Calculated properties

HSE06 gives a Cl-on-O substitution (Cl(O)) (site 3 of 3) in CaNb3O6 [Immm] (site fraction 1/24) a density of states within about 0.4 eV of the Fermi level of 0.171 states/eV per atom.
HSEsol predicts that neutral H in an interstitial position (H(i)) in MgIr3 [I4/mmm] (32-atom simulation cell) has a density of states within about 0.4 eV of the Fermi level of 0.469 states/eV per atom.
HSE06 predicts that a neutral missing Mg atom (v(Mg)) in MgZr2Mo [P4/mmm] (32-atom simulation cell) has a density of states within about 0.4 eV of the Fermi level of 0.715 states/eV per atom.
r²SCAN gives Zr2AlFe7Au2 [Cmm2] (dopants on nearby sites) a density of states within about 0.4 eV of the Fermi level of 0.656 states/eV per atom, a spin polarisation near the Fermi level of -32.29 %, a net spin moment of the cell of 31.87 μB, a largest spin moment on one atom of 2.725 μB and an interaction energy of the pair (negative for attraction) of -0.081 eV.
r²SCAN-L gives a Ge-on-Sn substitution (Ge(Sn)) (4-fold site) in BaIr2Sn2 [Cmme] (site fraction 1/12) a density of states within about 0.4 eV of the Fermi level of 0.584 states/eV per atom.
HISS predicts that a P-on-B substitution (P(B)) in LaRu2In2B [P4/mmm] (site fraction 1/4) has a density of states within about 0.4 eV of the Fermi level of 0.300 states/eV per atom.
r²SCAN+rVV10 predicts that Ge substituting for Ga in Ga2Al [P4/mmm] (1 in 36) has a density of states within about 0.4 eV of the Fermi level of 0.353 states/eV per atom.
HSE06 predicts that Sc substituting for Nb in NbS [P3m1] (1 in 18) (remark: doubtful: the cell isn't fully relaxed) has a density of states within about 0.4 eV of the Fermi level of 0.480 states/eV per atom.